Calculated properties

hexagonal NaO(10-10) grown on orthorhombic GeSe(001) was studied in r2SCAN+rVV10, where its work of separation equals 0.631 J/m^2, its shortest interatomic distance across the interface equals 1.96 angstrom and its interface dipole (ID) equals -1.64 eV.
Within r2SCAN+rVV10 with HSE06 band edges, spinel ZnCr2O4(111) with a fcc Au(111) overlayer, coincidence cell 3 (remark: this method failed a lab check: a barrier's change between two metals on one substrate) is found to have an n-type Schottky barrier height of 2.64 eV and a p-type Schottky barrier height of 1.61 eV.
cubic SrTiO3(110) grown on monoclinic PbTi3O7(100) was studied in r2SCAN+rVV10, where its work of separation equals 1.36 J/m^2, its shortest interatomic distance across the interface equals 1.87 angstrom and its interface dipole (ID) equals 0.807 eV.
the SiO2(001) (I-42d)/monoclinic BiVO4(010) heterojunction, coincidence cell 2 was studied in r2SCAN+rVV10 with HSE06 band edges, where its Ev(SiO2) - Ev(BiVO4) equals -1.78 eV and its Ec(SiO2) - Ec(BiVO4) equals 2.91 eV.
FeSi2 in Cmce was studied in r2SCAN, where its calculated smallest direct band-gap energy Eg,dir equals 1.03 eV. In the lab, it shows a smallest direct gap of 0.89 eV (β, 85 K, optical measurements).
Within r2SCAN+rVV10 with HSE06 band edges, the rock-salt MgO(100)/tetragonal CuAlS2(110) heterojunction is found to have an Ev(MgO) - Ev(CuAlS2) of -1.18 eV and an Ec(MgO) - Ec(CuAlS2) of 2.38 eV.
Within a dielectric-dependent hybrid + SOC, β-Ga2O3/β-Al0.75In0.5Ga0.75O3 on β-Al0.5Ga1.5O3(010) (remark: this method failed a lab check: barrier for holes) is found to have an Ev(β-Ga2O3) - Ev(β-Al0.75In0.5Ga0.75O3) of -0.119 eV.
the MoTe2/BiTeBr vdW heterojunction was studied in r2SCAN+rVV10 (remark: unreliable, as it has next to no gap), where its binding energy per unit area equals 12.7 meV/Å^2, its interfacial distance equals 3.63 angstrom and its interfacial dipole shift equals -0.0921 eV.
P-4m2 InGaSb2(100) [zincblende (110)] on Cmcm La3TaO7(001) was studied in r2SCAN+rVV10 with HSE06 band edges, where its Ev(InGaSb2) - Ev(La3TaO7) equals 3.19 eV and its Ec(InGaSb2) - Ec(La3TaO7) equals -1.63 eV.
Within r2SCAN+rVV10 with HSE06 band edges, the trigonal CaMg2Bi2(10-11)/cubic K2Se(110) heterojunction, coincidence cell 2 is found to have an Ev(CaMg2Bi2) - Ev(K2Se) of 2.33 eV and an Ec(CaMg2Bi2) - Ec(K2Se) of -0.0606 eV.
TaN(10-11) (P-62m) grown on orthorhombic PdGe(011) was studied in r2SCAN+rVV10, where its work of separation equals 2.24 J/m^2, its shortest interatomic distance across the interface equals 1.92 angstrom and its contact potential difference equals -0.538 eV.
Cr2O3 in R-3c was studied in r2SCAN+rVV10, where its W_adh with MgO(001) (DFT, r²SCAN+rVV10) equals 1.43 J/m^2, its excess energy per unit area of the interface with MgO(001) (r²SCAN with rVV10 nonlocal correlation) equals 2.24 J/m^2 and its r2SCAN+rVV10 wetting ratio with MgO(001) equals 0.30.